First-principles data

1. amorphous Al2O3 with 7.2 F per nm², ligand transfer F* + AlCl(CH3)2 → Cl* + AlF(CH3)2, which hands Cl to a top Al atom (originally bonded to 2 O and 2 F), 1.11 nm² cell: RPBE//r2SCAN+rVV10 (remark: r2SCAN+rVV10 missed its lab check on barriers; a higher saddle may lie on the way; one patch of a glass that a learned potential made; the surface is metastable, as it has a lower form) intrinsic barrier from the adsorbed state 0.75 eV, E_TS − E_separated reactants -0.16 eV, transition-state energy relative to the adsorbed products 0.05 eV, largest cumulative energy rise from any state to a later one on the reaction and desorption pathway 0.99 eV